With LDA, we obtain for Al₆Cu₂AgCo (P3m1) an electronic DOS in a window of about ±0.2 eV centered on the Fermi energy of 0.203 states/eV per atom. Calculations on CuSbS₂ (P3m1) with r2SCAN yield an electronic DOS in a window of about ±0.2 eV centered on the Fermi energy of 0.600 states/eV per atom and a Fermi-surface average of vF of 3.928 10⁵ m/s.